Computed values

## Zr6InZn (Pm-3)
SevenNet-l3i5 (machine-learned potential) results
E_form: -0.16 eV per atom